DFT results

We ran r2SCAN on orthorhombic RuNiSnSi [Pmn21, no. 31] (biaxially strained by +2.4% in the (100) plane, cell otherwise fixed) and found that its density of states within about 0.2 eV of the Fermi level is 0.440 states/eV per atom.
When TbCuIn [P-62m] (-0.75% biaxial strain in the (0001) plane) is calculated with PBEsol, the density of states within about 0.2 eV of the Fermi level is 2.846 states/eV per atom, the spin polarisation near the Fermi level is -82.05 %, the largest spin moment on one atom is 5.901 μB, the energy relative to the unstrained cell is 0.724 meV/atom and the mean in-plane stress, positive in tension is -0.741 GPa.
When orthorhombic Sn5GePb4 [Imm2, no. 44] is calculated with PBE, the density of states within about 0.2 eV of the Fermi level is 0.194 states/eV per atom.
When rhombohedral CuBiTe2 [R-3m, no. 166] is calculated with r2SCAN+rVV10, the density of states within about 0.2 eV of the Fermi level is 0.262 states/eV per atom and the mean Fermi velocity is 6.163 10⁵ m/s.